We ran r²SCAN on an O atom (bonded to 3 Ga; 3.94 Å from the defect) at an O vacancy (charge 0; the missing O was bonded to 1 In and 2 Ga; nearest metals Ga at 1.7 Å, In at 1.8 Å, Ga at 2.4 Å, Ga at 3.4 Å and Ga at 3.4 Å) in a-InGaO (In:Ga = 1:2) (remark: not checked against measurements; a learned potential made the glass; it may ionize in a larger cell; with the core hole its sign may differ) and found that its initial-state O 1s binding energy relative to the average for oxygen in the defect-free film is 0.49 eV and its O 1s binding energy shift in the initial-state approximation, relative to the same atom without the defect is -0.08 eV.
When an O atom (bonded to 2 In, 1 Ga and 1 Zn; 3.23 Å from the defect) at interstitial H (charge +1; as a hydroxyl; nearest metals Ga at 2.6 Å, In at 2.7 Å, In at 2.7 Å, Ga at 3.0 Å and Zn at 3.4 Å) in amorphous form of InGaZnO₄ is calculated with r²SCAN (remark: not checked against measurements; a learned potential made the glass; includes a lasting rearrangement of the glass; without the cell's charged background, about 0.2 eV higher per unit of positive charge; with the core hole its sign may differ), the initial-state O 1s binding energy relative to the average for oxygen in the defect-free film is 0.14 eV and the O 1s binding energy shift in the initial-state approximation, relative to the same atom without the defect is -0.21 eV.
We ran r²SCAN on an O atom (bonded to 3 In and 1 Zn; 2.66 Å from the defect) at an O vacancy (charge +2; the missing O was bonded to 3 In; nearest metals In at 2.2 Å, In at 2.4 Å, In at 2.7 Å, Zn at 2.9 Å and In at 3.4 Å) in a-InZnO (In:Zn = 5:1) (remark: not checked against measurements; a learned potential made the glass; without the cell's charged background, about 0.2 eV higher per unit of positive charge; with the core hole its sign may differ) and found that its initial-state O 1s binding energy relative to the average for oxygen in the defect-free film is 0.41 eV and its O 1s binding energy shift in the initial-state approximation, relative to the same atom without the defect is 0.37 eV.
We ran r²SCAN on an O atom (bonded to 1 In and 3 Zn; 2.94 Å from the defect) at interstitial H (charge -1; as H on metal; nearest metals In at 1.8 Å, Zn at 2.5 Å, Zn at 2.6 Å, Zn at 2.7 Å and Zn at 3.2 Å) in amorphous In-Zn oxide (In:Zn = 1:3) (remark: not checked against measurements; a learned potential made the glass; usually not the lowest form at this charge; without the cell's charged background, about 0.2 eV higher per unit of positive charge; with the core hole its sign may differ) and found that its initial-state O 1s binding energy relative to the average for oxygen in the defect-free film is 0.17 eV and its O 1s binding energy shift in the initial-state approximation, relative to the same atom without the defect is -0.02 eV.